Relaxed structures from a DFT study of Mo((CH3)3CN)2(N(CH3)2)2 adsorbed on Si-terminated tetragonal MoSi2(112) precovered with 4.8 H per nm²

They can include metastable forms and reference structures, such as a clean host or a free molecule. Learned potentials proposed many of the starting structures, and made any amorphous part.

A slab (C12H38Mo33N4Si80), relaxed in rev-vdW-DF2 with the first 64 atoms held:
167
Lattice="12.8556 0 0 -0.0108 12.8556 0 0 0 30" pbc="T T F"
Si 0.033 0.033 6
Si 6.461 0.033 6
Si 3.244 3.247 6
Si 9.672 3.247 6
Si 0.028 6.461 6
Si 6.456 6.461 6
Si 3.239 9.675 6
Si 9.667 9.675 6
Si 4.03 0.817 6.673
Si 10.458 0.817 6.673
Si 0.814 4.031 6.673
Si 7.242 4.031 6.673
Si 4.025 7.245 6.673
Si 10.453 7.245 6.673
Si 0.808 10.459 6.673
Si 7.236 10.459 6.673
Mo 1.63 1.631 7.321
Mo 8.058 1.631 7.321
Mo 4.841 4.845 7.321
Mo 11.269 4.845 7.321
Mo 1.624 8.059 7.321
Mo 8.052 8.059 7.321
Mo 4.836 11.273 7.321
Mo 11.263 11.273 7.321
Si 5.657 2.445 7.968
Si 12.085 2.445 7.968
Si 2.44 5.659 7.968
Si 8.868 5.659 7.968
Si 5.652 8.873 7.968
Si 12.079 8.873 7.968
Si 2.435 12.087 7.968
Si 8.863 12.087 7.968
Si 0.015 0.015 8.641
Si 6.443 0.015 8.641
Si 3.226 3.229 8.641
Si 9.654 3.229 8.641
Si 0.01 6.443 8.641
Si 6.438 6.443 8.641
Si 3.221 9.657 8.641
Si 9.649 9.657 8.641
Mo 4.042 0.829 9.289
Mo 10.47 0.829 9.289
Mo 0.826 4.043 9.289
Mo 7.253 4.043 9.289
Mo 4.037 7.257 9.289
Mo 10.465 7.257 9.289
Mo 0.82 10.471 9.289
Mo 7.248 10.471 9.289
Si 1.642 1.643 9.937
Si 8.069 1.643 9.937
Si 4.853 4.857 9.937
Si 11.281 4.857 9.937
Si 1.636 8.071 9.937
Si 8.064 8.071 9.937
Si 4.847 11.285 9.937
Si 11.275 11.285 9.937
Si 5.639 2.427 10.609
Si 12.066 2.427 10.609
Si 2.422 5.641 10.609
Si 8.85 5.641 10.609
Si 5.633 8.855 10.609
Si 12.061 8.855 10.609
Si 2.417 12.069 10.609
Si 8.845 12.069 10.609
Mo 0.014 6.444 11.245
Mo 0.018 0.04 11.269
Mo 6.449 0.028 11.251
Mo 3.239 3.227 11.275
Mo 9.678 3.238 11.268
Mo 6.434 6.457 11.272
Mo 3.238 9.643 11.27
Mo 9.65 9.665 11.256
Si 10.474 7.221 11.829
Si 4.012 0.835 11.888
Si 10.463 0.871 11.936
Si 0.811 4.028 11.885
Si 7.291 3.998 11.913
Si 4.021 7.235 11.856
Si 0.8 10.49 11.882
Si 7.227 10.467 11.858
Si 8.05 1.601 12.594
Si 11.282 11.244 12.604
Si 1.605 1.594 12.717
Si 11.275 4.834 12.669
Si 4.826 4.856 12.732
Si 1.619 8.053 12.728
Si 8.057 8.08 12.675
Si 4.833 11.279 12.683
Mo 2.419 5.643 13.127
Mo 2.415 12.031 13.143
Mo 8.849 12.045 13.112
Mo 5.639 2.397 13.217
Mo 8.816 5.651 13.174
Mo 12.037 8.838 13.164
Mo 5.613 8.863 13.229
Mo 12.044 2.406 13.346
Si 6.573 0.004 13.803
Si 3.271 3.209 13.845
Si 0.035 6.431 13.811
Si 6.425 6.553 13.821
Si 3.248 9.669 13.836
Si 9.682 9.738 13.838
Si 0.278 0.011 14.302
Si 9.809 3.632 14.35
Si 10.242 7.368 14.256
Si 10.666 0.301 14.495
Si 4.314 0.356 14.473
H 8.87 2.434 14.55
Si 0.98 3.904 14.506
Si 6.802 4.309 14.494
Si 3.851 7.248 14.489
Si 0.915 10.197 14.485
Si 7.323 10.325 14.469
H 6.223 2.521 14.876
H 5.842 9.249 14.924
H 2.316 1.722 15.808
Mo 11.939 2.317 15.836
H 11.706 5.493 15.905
H 4.526 0.383 15.974
H 8.075 1.04 15.996
H 6.678 4.409 15.992
H 3.959 7.304 16
H 1.038 10.042 15.986
H 7.393 10.408 15.971
N 0.522 0.628 16.125
N 10.595 0.89 16.202
N 0.565 3.644 16.213
N 10.353 3.873 16.169
H 9.757 11.133 16.284
H 2.522 0.054 16.416
C 1.904 0.96 16.477
H 3.206 4.545 16.471
C 10.873 5.193 16.548
H 10.07 5.948 16.48
H 1.381 6.253 16.465
H 12.098 11.914 16.761
H 8.709 2.718 16.861
H 7.615 12.484 16.949
C 8.214 0.556 16.971
H 8.513 4.477 17.008
C 9.227 3.644 17.096
C 0.126 12.446 17.103
H 0.944 11.717 17.202
C 9.722 0.251 17.257
H 3.061 2.998 17.342
C 9.839 11.563 17.294
C 2.77 4.052 17.354
C 1.24 4.272 17.395
C 1.073 5.81 17.425
H 1.936 1.326 17.515
H 11.212 5.149 17.593
H 7.778 1.2 17.75
H 0.054 6.136 17.651
H 10.768 11.216 17.759
H 9.01 11.161 17.893
H 12.812 0.04 18.091
H 9.592 3.623 18.134
H 3.218 4.517 18.245
H 1.733 6.218 18.205
C 10.103 0.765 18.655
H 10.068 1.857 18.72
H 0.84 2.579 18.725
C 0.654 3.663 18.676
H 12.422 3.825 18.728
H 11.108 0.433 18.945
H 9.394 0.359 19.393
H 1.108 4.125 19.566

A slab (C12H38Mo33N4Si80), relaxed in rev-vdW-DF2 with the first 64 atoms held:
167
Lattice="12.8556 0 0 -0.0108 12.8556 0 0 0 30" pbc="T T F"
Si 0.033 0.033 6
Si 6.461 0.033 6
Si 3.244 3.247 6
Si 9.672 3.247 6
Si 0.028 6.461 6
Si 6.456 6.461 6
Si 3.239 9.675 6
Si 9.667 9.675 6
Si 4.03 0.817 6.673
Si 10.458 0.817 6.673
Si 0.814 4.031 6.673
Si 7.242 4.031 6.673
Si 4.025 7.245 6.673
Si 10.453 7.245 6.673
Si 0.808 10.459 6.673
Si 7.236 10.459 6.673
Mo 1.63 1.631 7.321
Mo 8.058 1.631 7.321
Mo 4.841 4.845 7.321
Mo 11.269 4.845 7.321
Mo 1.624 8.059 7.321
Mo 8.052 8.059 7.321
Mo 4.836 11.273 7.321
Mo 11.263 11.273 7.321
Si 5.657 2.445 7.968
Si 12.085 2.445 7.968
Si 2.44 5.659 7.968
Si 8.868 5.659 7.968
Si 5.652 8.873 7.968
Si 12.079 8.873 7.968
Si 2.435 12.087 7.968
Si 8.863 12.087 7.968
Si 0.015 0.015 8.641
Si 6.443 0.015 8.641
Si 3.226 3.229 8.641
Si 9.654 3.229 8.641
Si 0.01 6.443 8.641
Si 6.438 6.443 8.641
Si 3.221 9.657 8.641
Si 9.649 9.657 8.641
Mo 4.042 0.829 9.289
Mo 10.47 0.829 9.289
Mo 0.826 4.043 9.289
Mo 7.253 4.043 9.289
Mo 4.037 7.257 9.289
Mo 10.465 7.257 9.289
Mo 0.82 10.471 9.289
Mo 7.248 10.471 9.289
Si 1.642 1.643 9.937
Si 8.069 1.643 9.937
Si 4.853 4.857 9.937
Si 11.281 4.857 9.937
Si 1.636 8.071 9.937
Si 8.064 8.071 9.937
Si 4.847 11.285 9.937
Si 11.275 11.285 9.937
Si 5.639 2.427 10.609
Si 12.066 2.427 10.609
Si 2.422 5.641 10.609
Si 8.85 5.641 10.609
Si 5.633 8.855 10.609
Si 12.061 8.855 10.609
Si 2.417 12.069 10.609
Si 8.845 12.069 10.609
Mo 6.45 0.016 11.246
Mo 0.004 0.03 11.303
Mo 3.216 3.249 11.264
Mo 9.673 3.223 11.267
Mo 0.029 6.432 11.262
Mo 6.427 6.441 11.254
Mo 3.219 9.647 11.254
Mo 9.648 9.655 11.254
Si 4.035 0.809 11.865
Si 10.479 0.792 11.909
Si 0.799 4.041 11.877
Si 7.24 4.033 11.86
Si 4.022 7.244 11.868
Si 10.446 7.239 11.864
Si 0.788 10.479 11.894
Si 7.237 10.454 11.863
Si 1.66 1.643 12.668
Si 8.039 1.628 12.687
Si 4.848 4.84 12.72
Si 1.629 8.066 12.722
Si 8.059 8.069 12.741
Si 11.228 11.243 12.672
Si 4.843 11.269 12.715
Si 11.271 4.85 12.777
Mo 5.64 2.422 13.119
Mo 8.832 5.647 13.12
Mo 5.633 8.845 13.106
Mo 12.06 8.834 13.12
Mo 2.418 12.059 13.134
Mo 8.811 12.057 13.136
Mo 2.415 5.638 13.224
Mo 12.048 2.394 13.314
Si 6.463 0.024 13.822
Si 3.288 3.188 13.832
Si 9.596 3.332 13.825
Si 0.008 6.468 13.826
Si 6.464 6.47 13.838
Si 3.321 9.663 13.841
Si 0.185 0.089 13.931
Si 9.701 9.68 13.856
H 11.942 11.923 14.44
Si 4.097 0.684 14.46
Si 10.055 1.023 14.512
Si 0.918 3.845 14.46
Si 7.105 4.073 14.471
Si 4.082 7.173 14.486
Si 10.447 7.173 14.462
Si 1.019 10.126 14.46
Si 7.215 10.35 14.45
H 2.724 5.897 14.927
H 4.223 0.813 15.959
H 7.589 0.762 15.982
H 7.153 4.127 15.986
H 10.528 7.202 15.978
H 4.124 7.254 15.992
H 1.011 10.155 15.974
H 7.196 10.4 15.961
H 9.129 11.575 16.135
N 10.269 1.161 16.274
Mo 11.927 2.193 16.331
N 0.919 3.94 16.285
H 9.661 4.068 16.3
H 2.464 2.508 16.519
H 12.44 5.586 16.504
H 1.32 6.021 16.532
H 2.121 12.444 16.509
H 2.998 4.21 16.705
C 0.577 5.262 16.841
C 2.177 3.492 16.905
C 7.912 1.042 16.997
H 7.841 2.135 17.087
H 12.582 11.438 17.176
C 9.389 11.882 17.155
C 9.342 0.553 17.275
N 0.145 1.212 17.291
C 10.015 4.256 17.324
H 10.2 5.343 17.41
H 10.392 11.5 17.376
H 2.866 0.77 17.625
N 11.215 3.498 17.625
C 2.19 12.757 17.56
H 7.21 0.581 17.71
H 8.671 11.418 17.848
H 0.581 5.214 17.938
H 2.044 3.417 17.997
H 9.195 3.996 18.024
C 0.814 0.224 18.127
H 2.644 11.937 18.137
C 12.821 11.794 18.186
C 9.71 0.967 18.706
H 0.546 11.01 18.695
H 11.891 11.951 18.745
H 10.777 0.828 18.91
H 9.451 2.017 18.895
C 11.668 3.73 18.981
H 12.661 3.298 19.144
H 11.706 4.813 19.2
H 9.134 0.349 19.411
C 0.959 0.806 19.546
H 1.572 1.718 19.538
H 10.967 3.279 19.712
H 12.834 1.036 19.985
H 1.459 0.063 20.185

A slab (C12H38Mo33N4Si80), relaxed in rev-vdW-DF2 with the first 64 atoms held:
167
Lattice="12.8556 0 0 -0.0108 12.8556 0 0 0 30" pbc="T T F"
Si 0.033 0.033 6
Si 6.461 0.033 6
Si 3.244 3.247 6
Si 9.672 3.247 6
Si 0.028 6.461 6
Si 6.456 6.461 6
Si 3.239 9.675 6
Si 9.667 9.675 6
Si 4.03 0.817 6.673
Si 10.458 0.817 6.673
Si 0.814 4.031 6.673
Si 7.242 4.031 6.673
Si 4.025 7.245 6.673
Si 10.453 7.245 6.673
Si 0.808 10.459 6.673
Si 7.236 10.459 6.673
Mo 1.63 1.631 7.321
Mo 8.058 1.631 7.321
Mo 4.841 4.845 7.321
Mo 11.269 4.845 7.321
Mo 1.624 8.059 7.321
Mo 8.052 8.059 7.321
Mo 4.836 11.273 7.321
Mo 11.263 11.273 7.321
Si 5.657 2.445 7.968
Si 12.085 2.445 7.968
Si 2.44 5.659 7.968
Si 8.868 5.659 7.968
Si 5.652 8.873 7.968
Si 12.079 8.873 7.968
Si 2.435 12.087 7.968
Si 8.863 12.087 7.968
Si 0.015 0.015 8.641
Si 6.443 0.015 8.641
Si 3.226 3.229 8.641
Si 9.654 3.229 8.641
Si 0.01 6.443 8.641
Si 6.438 6.443 8.641
Si 3.221 9.657 8.641
Si 9.649 9.657 8.641
Mo 4.042 0.829 9.289
Mo 10.47 0.829 9.289
Mo 0.826 4.043 9.289
Mo 7.253 4.043 9.289
Mo 4.037 7.257 9.289
Mo 10.465 7.257 9.289
Mo 0.82 10.471 9.289
Mo 7.248 10.471 9.289
Si 1.642 1.643 9.937
Si 8.069 1.643 9.937
Si 4.853 4.857 9.937
Si 11.281 4.857 9.937
Si 1.636 8.071 9.937
Si 8.064 8.071 9.937
Si 4.847 11.285 9.937
Si 11.275 11.285 9.937
Si 5.639 2.427 10.609
Si 12.066 2.427 10.609
Si 2.422 5.641 10.609
Si 8.85 5.641 10.609
Si 5.633 8.855 10.609
Si 12.061 8.855 10.609
Si 2.417 12.069 10.609
Si 8.845 12.069 10.609
Mo 0.019 0.038 11.269
Mo 6.451 0.007 11.25
Mo 3.218 3.233 11.262
Mo 9.681 3.237 11.268
Mo 0.01 6.461 11.259
Mo 6.435 6.472 11.272
Mo 3.233 9.645 11.273
Mo 9.664 9.66 11.277
Si 10.489 7.211 11.845
Si 4.01 0.835 11.877
Si 10.461 0.874 11.937
Si 0.812 4.027 11.884
Si 7.283 3.998 11.904
Si 4.018 7.237 11.853
Si 0.797 10.493 11.895
Si 7.236 10.463 11.861
Si 8.04 1.613 12.587
Si 8.014 8.077 12.641
Si 11.278 11.256 12.606
Si 1.599 1.601 12.715
Si 4.834 4.844 12.717
Si 11.271 4.842 12.687
Si 1.63 8.049 12.735
Si 4.835 11.296 12.684
Mo 5.626 2.416 13.12
Mo 2.428 5.639 13.125
Mo 2.424 12.042 13.149
Mo 8.841 12.053 13.114
Mo 8.801 5.633 13.172
Mo 12.031 8.849 13.24
Mo 5.623 8.851 13.239
Mo 12.04 2.415 13.346
Si 6.554 0.089 13.821
Si 3.275 3.209 13.828
Si 0.037 6.434 13.83
Si 6.421 6.513 13.832
Si 3.283 9.669 13.831
Si 9.63 9.792 13.856
Si 9.989 7.482 14.246
Si 0.259 0.023 14.288
Si 9.798 3.641 14.363
Si 10.648 0.322 14.5
Si 4.257 0.513 14.466
Si 0.929 3.967 14.504
Si 6.814 4.234 14.49
Si 3.91 7.191 14.49
Si 1.002 10.159 14.503
Si 7.121 10.535 14.472
H 8.861 2.451 14.59
H 5.937 9.127 14.939
H 12.183 9.333 14.929
Mo 11.928 2.337 15.838
H 11.69 5.542 15.829
H 2.274 1.738 15.864
H 4.441 0.584 15.97
H 6.729 4.305 16.001
H 3.991 7.27 16.002
H 1.157 10.021 15.994
H 7.233 10.579 15.974
N 0.488 0.624 16.121
H 8.069 1.22 16.052
N 10.578 0.924 16.205
N 0.551 3.667 16.213
N 10.357 3.916 16.171
H 2.488 0.054 16.428
H 10.07 5.996 16.435
H 1.495 6.254 16.449
H 9.734 11.168 16.351
C 1.861 0.953 16.504
H 3.211 4.453 16.483
C 10.88 5.249 16.503
H 12.063 11.877 16.68
H 7.627 12.54 16.794
C 8.195 0.616 16.959
H 8.744 2.773 16.965
H 8.527 4.535 17.023
C 9.255 3.716 17.134
C 0.073 12.417 17.063
H 0.897 11.697 17.175
C 9.7 0.314 17.267
C 9.805 11.628 17.35
H 3.004 2.967 17.445
C 2.748 4.028 17.387
C 1.225 4.297 17.395
C 1.105 5.839 17.391
H 11.244 5.233 17.54
H 0.084 6.202 17.535
H 1.874 1.292 17.553
H 7.715 1.141 17.799
H 10.725 11.289 17.841
H 8.963 11.25 17.947
H 12.707 12.838 18.055
H 9.649 3.757 18.162
H 1.721 6.24 18.209
H 3.198 4.533 18.256
C 10.082 0.858 18.654
H 9.992 1.946 18.72
H 0.745 2.634 18.731
C 0.602 3.724 18.676
H 12.377 3.93 18.718
H 11.109 0.581 18.923
H 9.412 0.419 19.409
H 1.068 4.173 19.566

A slab (C12H38Mo33N4Si80), relaxed in rev-vdW-DF2 with the first 64 atoms held:
167
Lattice="12.8556 0 0 -0.0108 12.8556 0 0 0 30" pbc="T T F"
Si 0.033 0.033 6
Si 6.461 0.033 6
Si 3.244 3.247 6
Si 9.672 3.247 6
Si 0.028 6.461 6
Si 6.456 6.461 6
Si 3.239 9.675 6
Si 9.667 9.675 6
Si 4.03 0.817 6.673
Si 10.458 0.817 6.673
Si 0.814 4.031 6.673
Si 7.242 4.031 6.673
Si 4.025 7.245 6.673
Si 10.453 7.245 6.673
Si 0.808 10.459 6.673
Si 7.236 10.459 6.673
Mo 1.63 1.631 7.321
Mo 8.058 1.631 7.321
Mo 4.841 4.845 7.321
Mo 11.269 4.845 7.321
Mo 1.624 8.059 7.321
Mo 8.052 8.059 7.321
Mo 4.836 11.273 7.321
Mo 11.263 11.273 7.321
Si 5.657 2.445 7.968
Si 12.085 2.445 7.968
Si 2.44 5.659 7.968
Si 8.868 5.659 7.968
Si 5.652 8.873 7.968
Si 12.079 8.873 7.968
Si 2.435 12.087 7.968
Si 8.863 12.087 7.968
Si 0.015 0.015 8.641
Si 6.443 0.015 8.641
Si 3.226 3.229 8.641
Si 9.654 3.229 8.641
Si 0.01 6.443 8.641
Si 6.438 6.443 8.641
Si 3.221 9.657 8.641
Si 9.649 9.657 8.641
Mo 4.042 0.829 9.289
Mo 10.47 0.829 9.289
Mo 0.826 4.043 9.289
Mo 7.253 4.043 9.289
Mo 4.037 7.257 9.289
Mo 10.465 7.257 9.289
Mo 0.82 10.471 9.289
Mo 7.248 10.471 9.289
Si 1.642 1.643 9.937
Si 8.069 1.643 9.937
Si 4.853 4.857 9.937
Si 11.281 4.857 9.937
Si 1.636 8.071 9.937
Si 8.064 8.071 9.937
Si 4.847 11.285 9.937
Si 11.275 11.285 9.937
Si 5.639 2.427 10.609
Si 12.066 2.427 10.609
Si 2.422 5.641 10.609
Si 8.85 5.641 10.609
Si 5.633 8.855 10.609
Si 12.061 8.855 10.609
Si 2.417 12.069 10.609
Si 8.845 12.069 10.609
Mo 0.019 0.038 11.27
Mo 6.451 0.007 11.251
Mo 3.218 3.233 11.262
Mo 9.681 3.237 11.268
Mo 0.011 6.461 11.258
Mo 6.436 6.473 11.272
Mo 3.233 9.644 11.273
Mo 9.664 9.66 11.277
Si 10.489 7.211 11.845
Si 4.011 0.835 11.876
Si 10.46 0.873 11.936
Si 0.812 4.027 11.885
Si 7.284 3.999 11.904
Si 4.019 7.236 11.854
Si 0.797 10.492 11.894
Si 7.236 10.462 11.861
Si 8.041 1.613 12.588
Si 8.014 8.077 12.641
Si 11.279 11.257 12.611
Si 1.599 1.599 12.715
Si 4.835 4.844 12.717
Si 11.272 4.842 12.686
Si 1.631 8.049 12.735
Si 4.834 11.296 12.684
Mo 5.627 2.416 13.12
Mo 2.428 5.637 13.127
Mo 2.424 12.042 13.148
Mo 8.839 12.052 13.114
Mo 8.802 5.635 13.171
Mo 12.032 8.848 13.24
Mo 5.623 8.85 13.239
Mo 12.041 2.412 13.345
Si 6.552 0.089 13.821
Si 3.279 3.205 13.828
Si 0.041 6.434 13.829
Si 6.422 6.513 13.831
Si 3.283 9.669 13.831
Si 9.63 9.792 13.858
Si 9.989 7.483 14.247
Si 0.246 0.012 14.278
Si 9.806 3.649 14.364
Si 10.633 0.328 14.5
Si 4.253 0.518 14.466
Si 0.949 3.941 14.505
Si 6.815 4.234 14.488
Si 3.909 7.192 14.49
Si 1.002 10.159 14.501
Si 7.115 10.54 14.473
H 8.866 2.461 14.594
H 5.941 9.126 14.938
H 12.183 9.331 14.929
Mo 11.932 2.329 15.836
H 11.733 5.529 15.827
H 2.268 1.694 15.873
H 4.43 0.593 15.97
H 6.729 4.302 15.999
H 3.993 7.27 16.001
H 1.161 10.017 15.991
H 7.225 10.588 15.975
N 0.471 0.599 16.116
H 8.06 1.261 16.053
N 10.567 0.931 16.203
N 0.57 3.64 16.214
N 10.372 3.926 16.17
H 2.465 0 16.413
H 10.12 6.013 16.426
H 9.699 11.184 16.382
C 1.848 0.906 16.503
H 3.241 4.38 16.491
C 10.916 5.251 16.499
H 1.552 6.209 16.46
H 12.027 11.86 16.658
H 7.61 12.577 16.784
C 8.181 0.649 16.956
H 8.736 2.816 16.968
H 8.545 4.581 17.003
C 9.261 3.753 17.129
C 0.036 12.392 17.051
H 0.854 11.665 17.169
C 9.683 0.341 17.272
C 2.769 3.964 17.395
C 1.249 4.255 17.399
C 1.152 5.798 17.399
C 9.774 11.655 17.374
H 3.009 2.899 17.455
H 11.278 5.233 17.537
H 0.135 6.175 17.538
H 1.866 1.229 17.557
H 7.699 1.171 17.798
H 10.689 11.315 17.872
H 8.927 11.295 17.976
H 12.663 12.812 18.041
H 9.649 3.802 18.159
H 1.769 6.188 18.221
H 3.224 4.462 18.264
C 10.07 0.901 18.651
H 10 1.991 18.697
H 0.739 2.593 18.726
C 0.615 3.686 18.675
H 12.393 3.909 18.717
H 11.092 0.61 18.926
H 9.391 0.487 19.411
H 1.085 4.122 19.569

A slab (C12H38Mo33N4Si80), relaxed in rev-vdW-DF2 with the first 64 atoms held:
167
Lattice="12.8556 0 0 -0.0108 12.8556 0 0 0 30" pbc="T T F"
Si 0.033 0.033 6
Si 6.461 0.033 6
Si 3.244 3.247 6
Si 9.672 3.247 6
Si 0.028 6.461 6
Si 6.456 6.461 6
Si 3.239 9.675 6
Si 9.667 9.675 6
Si 4.03 0.817 6.673
Si 10.458 0.817 6.673
Si 0.814 4.031 6.673
Si 7.242 4.031 6.673
Si 4.025 7.245 6.673
Si 10.453 7.245 6.673
Si 0.808 10.459 6.673
Si 7.236 10.459 6.673
Mo 1.63 1.631 7.321
Mo 8.058 1.631 7.321
Mo 4.841 4.845 7.321
Mo 11.269 4.845 7.321
Mo 1.624 8.059 7.321
Mo 8.052 8.059 7.321
Mo 4.836 11.273 7.321
Mo 11.263 11.273 7.321
Si 5.657 2.445 7.968
Si 12.085 2.445 7.968
Si 2.44 5.659 7.968
Si 8.868 5.659 7.968
Si 5.652 8.873 7.968
Si 12.079 8.873 7.968
Si 2.435 12.087 7.968
Si 8.863 12.087 7.968
Si 0.015 0.015 8.641
Si 6.443 0.015 8.641
Si 3.226 3.229 8.641
Si 9.654 3.229 8.641
Si 0.01 6.443 8.641
Si 6.438 6.443 8.641
Si 3.221 9.657 8.641
Si 9.649 9.657 8.641
Mo 4.042 0.829 9.289
Mo 10.47 0.829 9.289
Mo 0.826 4.043 9.289
Mo 7.253 4.043 9.289
Mo 4.037 7.257 9.289
Mo 10.465 7.257 9.289
Mo 0.82 10.471 9.289
Mo 7.248 10.471 9.289
Si 1.642 1.643 9.937
Si 8.069 1.643 9.937
Si 4.853 4.857 9.937
Si 11.281 4.857 9.937
Si 1.636 8.071 9.937
Si 8.064 8.071 9.937
Si 4.847 11.285 9.937
Si 11.275 11.285 9.937
Si 5.639 2.427 10.609
Si 12.066 2.427 10.609
Si 2.422 5.641 10.609
Si 8.85 5.641 10.609
Si 5.633 8.855 10.609
Si 12.061 8.855 10.609
Si 2.417 12.069 10.609
Si 8.845 12.069 10.609
Mo 0.013 0.017 11.255
Mo 6.443 0.03 11.269
Mo 3.24 3.222 11.264
Mo 9.649 3.227 11.256
Mo 0.008 6.436 11.254
Mo 6.436 6.435 11.256
Mo 3.219 9.654 11.255
Mo 9.645 9.663 11.256
Si 10.454 0.814 11.844
Si 4.026 0.818 11.869
Si 0.804 4.029 11.867
Si 7.237 4.035 11.879
Si 4.022 7.243 11.871
Si 10.451 7.24 11.867
Si 7.238 10.449 11.87
Si 0.807 10.452 11.871
Si 8.053 1.629 12.727
Si 4.832 4.851 12.743
Si 11.274 11.255 12.742
Si 1.632 1.63 12.767
Si 11.272 4.849 12.763
Si 1.624 8.056 12.757
Si 8.05 8.059 12.764
Si 4.832 11.265 12.752
Mo 2.417 5.632 13.127
Mo 8.848 5.643 13.117
Mo 5.624 8.848 13.127
Mo 12.056 8.843 13.126
Mo 2.413 12.055 13.125
Mo 5.627 2.418 13.227
Mo 12.054 2.412 13.158
Mo 8.83 12.055 13.165
Si 3.231 3.245 13.848
Si 9.657 3.268 13.845
Si 0.042 6.462 13.849
Si 6.46 6.463 13.848
Si 9.669 9.66 13.846
Si 0.078 -0.001 13.853
Si 6.446 -0.001 13.852
Si 3.249 9.674 13.855
Si 10.454 0.768 14.289
Si 4.005 0.709 14.48
Si 0.832 3.956 14.476
Si 7.267 3.985 14.494
Si 4.02 7.189 14.471
Si 10.436 7.195 14.471
Si 0.805 10.383 14.474
Si 7.16 10.419 14.489
H 5.924 2.724 14.932
H 4.037 0.81 15.983
H 0.831 3.983 15.986
H 7.341 4.057 15.998
H 4.028 7.21 15.983
H 10.492 7.219 15.981
H 0.819 10.436 15.987
H 7.238 10.476 15.997
H 9.79 11.083 16.428
H 8.07 0.056 16.452
H 8.068 7.891 16.535
H 4.751 11.232 16.574
H 7.182 6.369 16.852
H 6.339 7.944 16.974
H 3.14 10.576 16.99
C 7.29 7.423 17.158
H 4.599 9.551 17.152
C 4.207 10.573 17.267
C 9.86 11.202 17.531
C 8.223 0.108 17.552
H 9.014 0.864 17.731
H 10.674 11.931 17.723
H 7.292 0.457 18.016
H 10.145 10.236 17.967
N 8.602 11.671 18.083
H 4.372 0.323 18.223
H 9.806 7.252 18.308
H 8.929 5.725 18.596
C 7.667 7.506 18.646
H 2.754 12.504 18.606
C 4.383 11.054 18.718
C 9.003 6.782 18.894
C 3.821 12.478 18.876
N 7.825 8.893 19.011
N 5.79 11.085 19.04
H 6.446 5.805 19.252
H 5.598 7.376 19.311
Mo 7.463 10.594 19.308
C 6.557 6.872 19.5
H 2.582 10.081 19.465
H 4.054 9.074 19.566
C 3.662 10.095 19.678
H 3.929 12.818 19.917
H 9.273 6.829 19.959
H 6.794 6.964 20.57
H 3.811 10.411 20.721
N 7.877 10.951 21.209
H 9.293 9.401 21.381
H 6.478 12.516 21.392
C 8.843 10.196 21.988
C 7.224 11.984 21.994
H 9.654 10.852 22.36
H 7.96 12.723 22.369
H 8.36 9.734 22.873
H 6.717 11.546 22.878
